Calculated properties

compound; system; theory; remark; stacking energy with respect to AbC AcB at -2 V/nm [meV per unit cell]; stacking energy with respect to AbC AcB at -1 V/nm [meV per unit cell]; stacking energy with respect to AbC AcB at -0.4 V/nm [meV per unit cell]; stacking energy with respect to AbC AcB at 0 V/nm [meV per unit cell]; stacking energy with respect to AbC AcB at 0.4 V/nm [meV per unit cell]; stacking energy with respect to AbC AcB at 1 V/nm [meV per unit cell]
stack of two oppositely oriented HfSe₂ monolayers halfway between the AbC AcB and AbC BaC arrangements; stacking read from the bottom up, capitals denote anions, perpendicular displacement field D/ε0, positive from bottom to top, ions clamped; DFT (LDA); "not checked against measurements; rough where the gap nearly closes"; 10.76; 11.51; 11.96; 12.25; 12.53; 12.94